Computed values

formula & functional & result \\
\hline
Pnna BiTaO4(100) on Pnma Li3PO4(100) & r2SCAN+rVV10 with HSE06 band edges & valence offset (film less substrate) 0.81 eV; conduction offset (film less substrate) -2.94 eV \\
β-Al$_{0.75}$In$_{0.5}$Ga$_{0.75}$O$_3$/β-(In$_x$Ga$_{1-x}$)$_2$O$_3$ (x = 0.125) heterostructure on β-Ga$_2$O$_3$(001) & a dielectric-dependent hybrid + spin-orbit coupling & electron barrier from the first layer into the second -0.229 eV; theoretical first layer's gap 4.990 eV; theoretical second layer's gap 4.863 eV \\